At the DD-r2SCAN + one-dimensional multiphonon theory with HSE06 coupling level, a hafnium-for-silicon substitution (HfSi) in β-Si3N4 (total magnetic moment 1 μB for q = -1 and 0 μB for q = -2) (remark: such values missed their lab check badly, and real capture can be far faster) shows a direct non-radiative multiphonon capture cross-section for electrons at 300 K, defect initially in charge state -1 of 1.1e-16 cm². At the HSE06 + one-dimensional multiphonon theory level, a vacancy–hydrogen defect pair (Va_Zn–H_i) in monoclinic InGaZnO4 [P2/m] (no cation disorder, net spin moment per supercell 1 μB in charge state 0 and 0 μB in charge state -1) (remark: one charge is never the lowest (negative U); the carrier changes its orbital on the way; such values missed their lab check badly, and real capture can be far faster) shows a direct non-radiative multiphonon capture cross-section for electrons at 300 K, defect initially in charge state 0 of 5.3e-18 cm², a direct non-radiative multiphonon capture cross-section for electrons at 150 K, defect initially in charge state 0 of 1.4e-18 cm², a direct non-radiative multiphonon capture cross-section for electrons at 450 K, defect initially in charge state 0 of 1.3e-17 cm², a direct multiphonon electron capture coefficient at 300 K for the defect in charge state 0 of 1.2e-10 cm³/s and an apparent activation energy for thermally activated electron capture, from σ_n(T) near 300 K, capture at charge 0 of 0.06 eV.